Simulation summary

Task: estimate the RPBE ΔSCF on r2SCAN+rVV10 geometries result for a surface Ti atom (bonded to 6 Si, and to N of the adsorbate; 0.1 Å below the adsorbate-free surface's top heavy atom) beside intact adsorbed N2 on pristine C54 TiSi₂(001) (adsorbate coverage of 0.64 per nm²) (remark: its lab check passed, but had no case like this; the thin slab distorts; the surface is metastable, as it has a lower form; a bond of the surface opens).
Answer: core-level Ti 2p3/2 binding-energy shift (relative to the substrate's own line) 0.43 eV

Q: What does HSE06 ΔSCF on r2SCAN+rVV10 geometries give for a Ti atom (in Cl2HOTi; bonded to O and 2 Cl, and to 2 O of the surface) of the adsorbed product of the step O-TiCl3* + H2O → O-TiCl2(OH)* + HCl (earlier: TiCl4 binds at O-H and loses Cl as HCl) on hydroxylated (001) face of anatase-phase TiO₂ bearing 4.7 terminal OH groups per square nanometer (adsorbate coverage of 0.78 per nm²) (remark: not checked against measurements; the real surface's full reconstruction is left out; the product may have lower forms; less sure, as electrons probably drifted into a level that the hole pulls down; less sure for a transition metal in a compound)?
A: The core-level Ti 2p3/2 binding-energy shift (relative to Ti bonded to 4 Cl in gaseous TiCl4) is -1.28 eV.

Q: What does RPBE ΔSCF on r2SCAN+rVV10 geometries give for a surface Ti atom (bonded to 5 N, and to O of the adsorbate; level with the adsorbate-free surface's top heavy atom; one of 2 alike) beside reacted tBuCOOH (split into C5H9O2 (on Ti) and H (on Ti)) on clean TiN(100) (adsorbate coverage of 0.86 per nm²) (remark: its lab check passed, but had no case like this; other products may be lower)?
A: The core-level Ti 2p3/2 binding-energy shift (relative to the substrate's own line) is 0.35 eV.

Q: What does r2SCAN ΔSCF on r2SCAN+rVV10 geometries give for a Ti atom (bonded to 4 O, and to O of the surface) of intact adsorbed Ti(OMe)4 on a-SiO₂ functionalized with OH at 4.1 groups/nm² (adsorbate coverage of 0.69 per nm²) (remark: not checked against measurements; one small patch, and a learned potential made the glass; the surface is metastable, as it has a lower form; less sure for a transition metal in a compound)?
A: The core-level Ti 2p3/2 binding-energy shift (relative to Ti bonded to 4 O in gaseous Ti(OMe)4) is 0.65 eV, the initial-state part of the Ti 2p3/2 shift (relative to Ti bonded to 4 O in gaseous Ti(OMe)4) is 1.33 eV and the final-state (screening) part of the Ti 2p3/2 shift (relative to Ti bonded to 4 O in gaseous Ti(OMe)4) is -0.68 eV.

Task: estimate the HSE06 ΔSCF on r2SCAN+rVV10 geometries result for a Ti atom (bonded to 4 Cl, and to 3 O of the surface) of intact adsorbed TiCl4 on clean (0001) face of Al₂O₃ in the alpha phase (adsorbate coverage of 0.73 per nm²) (remark: not checked against measurements; partly dissociated, with a bond stretched by over 18%; less sure, as electrons probably drifted into a level that the hole pulls down; less sure for a transition metal in a compound).
Answer: core-level Ti 2p3/2 binding-energy shift (relative to Ti bonded to 4 Cl in gaseous TiCl4) -1.23 eV

Task: estimate the r2SCAN ΔSCF on r2SCAN+rVV10 geometries result for a Ti atom (bonded to 4 Cl, and to Ru of the surface) of intact adsorbed TiCl4 on bare Ru(0001) (coverage 0.99 per nm²) (remark: not checked against measurements; less sure for a transition metal in a compound).
Answer: core-level Ti 2p3/2 binding-energy shift (relative to Ti bonded to 4 Cl in gaseous TiCl4, after adding the adsorbate-free surface's work function) -5.30 eV, initial-state part of the Ti 2p3/2 shift (relative to Ti bonded to 4 Cl in gaseous TiCl4, after adding the adsorbate-free surface's work function) -1.76 eV and final-state (screening) part of the Ti 2p3/2 shift (relative to Ti bonded to 4 Cl in gaseous TiCl4, after adding the adsorbate-free surface's work function) -3.54 eV

Q: What does r2SCAN ΔSCF on r2SCAN+rVV10 geometries give for a Ti atom (in ClTi; bonded to Cl, and to 4 Mo of the surface) of the adsorbed product of the step TiCl2* → TiCl* + Cl* (earlier: TiCl4 dissociates at its bond to Cl, then the fragment gives Cl to the face) on Mo(110) (clean surface) (adsorbate coverage of 0.89 per nm²) (remark: not checked against measurements; the product may have lower forms; less sure for a transition metal in a compound)?
A: The core-level Ti 2p3/2 binding-energy shift (relative to Ti bonded to 4 Cl in gaseous TiCl4, after adding the adsorbate-free surface's work function) is -6.46 eV, the initial-state part of the Ti 2p3/2 shift (relative to Ti bonded to 4 Cl in gaseous TiCl4, after adding the adsorbate-free surface's work function) is -2.70 eV and the final-state (screening) part of the Ti 2p3/2 shift (relative to Ti bonded to 4 Cl in gaseous TiCl4, after adding the adsorbate-free surface's work function) is -3.76 eV.

Task: estimate the r2SCAN ΔSCF on r2SCAN+rVV10 geometries result for a Ti atom (bonded to 4 N, and to N of the surface) of intact adsorbed Ti(NMe2)4 on amorphous Si3N4 with 4.3 NH2 and 4.3 NH per nm² (coverage 0.86 per nm²) (remark: not checked against measurements; one small patch, and a learned potential made the glass; the surface is metastable, as it has a lower form; partly dissociated, with a bond stretched by over 18%; a bond of the surface opens; less sure, as electrons probably drifted into a level that the hole pulls down; less sure for a transition metal in a compound).
Answer: core-level Ti 2p3/2 binding-energy shift (relative to Ti bonded to 4 N in gaseous Ti(NMe2)4) -0.22 eV and final-state (screening) part of the Ti 2p3/2 shift (relative to Ti bonded to 4 N in gaseous Ti(NMe2)4) -1.03 eV